Simulation summary

crystal & space group & system & experiment & functional & remark & result \\
\hline
hexagonal S1 Ti1(10-10) surface & P63/mmc, hexagonal & 8.5 Å film & - & PBE+rVV10L & doubtful: it includes the strain energy of another functional's geometry & surface energy 1.4 J m-2 \\
rhombohedral Hf1 S1 Se1 & R3m, rhombohedral & phosphorus substituting for selenium (site 2 of 2), 1 in 8 & - & GGA-PBEsol & doubtful: it includes the strain energy of another functional's geometry & substitution energy 2.2 eV \\
Ge3Si2C & P3m1 & As substituting for Ge (next to 3 Ge and 1 Si), 1 in 12 & - & GGA-PBEsol & - & cell length a 3.725 Å; c-axis lattice parameter 9.163 Å; average nearest-neighbor distance at the 4-coordinate dopant site 2.414 Å; lattice volume change on a per-atom basis 0.281 % \\
monoclinic Hf1 S4 Sn1(100) surface & P21, monoclinic & 18.6 Å film & - & GGA-PBEsol & - & conduction band minimum below the vacuum level 5.8 eV \\
cubic H1 Ni1(001) surface & Fm-3m, cubic & 7.4 Å film & - & GGA-PBE & doubtful & density of states N(E) averaged over approximately EF ± 0.2 eV 0.536 states/eV per atom \\
monoclinic Cd1 S2 Se2 Zn3 & Cm, monoclinic & neutral vacancy on the sulfur sublattice (next to 3 Cd and 1 Zn), under +2.4% of biaxial strain in the (11-20) plane (on the ordered crystal's own axes), 32-atom cell & - & GGA-PBEsol & - & mean radial shift ⟨Δr⟩ of the defect's first neighbours (negative if inward) -0.209 Å; maximum atomic displacement in the host lattice 0.493 Å \\
tetragonal Br1 Cl1 Na2 & P4/mmm, tetragonal & - & - & GGA-PBEsol & - & bulk modulus 24 GPa \\
Bi4Sb2Se9 & - & sheet & - & r²SCAN & - & IP 5.8 eV \\
In2 S1 Te1 & - & 2D sheet & - & HSE06@PBE & - & conduction band minimum below the vacuum level 3.3 eV \\
β-KBiS2(11-20) surface & - & 10.2 Å film & - & GGA-PBEsol & - & mean NN distance 2.802 Å; slab thickness between the outermost nuclei 8.609 Å; minimum nearest-neighbour distance 2.617 Å \\
Br1 C2 I1 Y2 & - & 2D sheet & - & rSCAN & doubtful & density of states N(E) averaged over approximately EF ± 0.4 eV 0.230 states/eV per atom \\
hexagonal Al5 Ni2 & P63/mmc, hexagonal & silver substituting for nickel (9-fold site), 1 in 8 & - & GGA-PBEsol & - & substitution energy 2.4 eV \\
hexagonal Co1 Mn1 Pb1 & P63/mmc, hexagonal & - & - & PET-OMat-S (machine-learned potential) & - & elastic stiffness coefficient c11 134.6 GPa; elastic stiffness coefficient c12 141.8 GPa; elastic stiffness coefficient c13 44.29 GPa; elastic stiffness coefficient c33 147.5 GPa; elastic stiffness coefficient c44 21.06 GPa \\
monoclinic Al5 Ga1 P6 & Pm, monoclinic & selenium substituting for phosphorus (site 6 of 6), 1 in 12 & - & LDA & doubtful & net magnetic moment of the simulation cell (spin only) 0.000 μB; highest spin magnetic moment among all atomic sites 0.000 μB \\
CdI2-type FeBr2 & P-3m1 & sheet, 1 layer & - & LDA & - & magnetic moment 1.3 Bohr magnetons per atom \\
rocksalt SnTe(001) surface & Fm-3m, cubic & 15.7 Å film & SnTe (cubic, Fm-3m): electron affinity 4.5 eV (298 K) & LDA & - & conduction band minimum below the vacuum level 4.1 eV \\
hexagonal WSi2 & P6222 & neutral O interstitial, 27-atom cell, W-rich & - & GGA-PBEsol & - & formation enthalpy 1.2 eV \\
half-Heusler ScAuSn & F-43m & (110) surface, 9.2 Å film & - & GGA-PBE & - & workfunction 4.0 eV \\
monoclinic Hg2 Mg1 S6 Zn3 & Cm, monoclinic & - & - & HSE06@PBE & - & calculated largest Eg near the Fermi energy 2.037 eV; calculated energy of the lowest unoccupied state relative to the highest occupied state 2.037 eV \\
WMo2Si6 & C222 & - & - & PET-OMAD-S (machine-learned potential) & - & bulk modulus 206 GPa \\
2H-GaP(10-10) surface & - & 13.3 Å film & GaP (F-43m): ionisation energy 5.86 eV & revPBE & - & IP 5.1 eV \\
Ag1 Al2 Cu1 & - & (110)-oriented slab, about 8 Å thick, with Pd for the outermost Ag & - & LDA & - & mean NN distance 2.518 Å; z_max − z_min of the atomic positions 6.196 Å; distance from a substituted site to the nearest host atom in the film 2.485 Å \\
rhombohedral C1 Si1 & R3m, rhombohedral & phosphorus substituting for silicon, under -1% of biaxial strain in the (111) plane, 1 in 16 & - & PBEsol+D3(BJ) & doubtful & net magnetic moment of the simulation cell (spin only) 0.069 μB; highest spin magnetic moment among all atomic sites 0.002 μB \\
fergusonite LaNbO4(010) surface & - & 11.4 Å film & - & GGA-PBE & doubtful: it includes the strain energy of another functional's geometry & surface energy 0.9 J m-2 \\